Simulation summary

At the r2SCAN level, La2Y3Ir2 (C2/m) shows a free-carrier plasma frequency of 2.54 eV, an rms Fermi velocity ⟨v_F²⟩^(1/2) of 2.69 ×10⁵ m/s, a figure of merit ρ0λ of 22.2 ×10⁻¹⁶ Ω m², a minimum unscreened plasma frequency of 2.48 eV, a maximum plasma frequency of 2.61 eV and a figure of merit ρλ along the optimal transport axis of 20.8 ×10⁻¹⁶ Ω m².